| Compound | Space group | System | Functional | Result | experimental value |
|---|---|---|---|---|---|
| RhIr5Si4 | C2/m | +3.6% (001) biaxial strain | MS-PBEl | N(E) within ~0.2 eV of E_F 0.233 states/eV per atom | - |
| PtLaSi | I41md | - | DFT (LDA) | computed energy gap 0.00 eV | band gap 0 eV (tI12, a metal, no gap) |